Q: What does r2SCAN+rVV10 give for intermetallic MgPdIn3 in C2/m, monoclinic?
A: The magnetic moment per atom is 0.00 μ_B/atom.

Task: estimate the r2SCAN+rVV10, against HSE06's band edges result for substitutional Li on the Al site in AgCd2AlTe4 (silver cadmium aluminum telluride) in I-42m, tetragonal.
Answer: energy of the defect's acceptor level (E_VBM = 0) 0.46 eV and depth ΔE of the deepest defect level from the closer of Ec and Ev 0.46 eV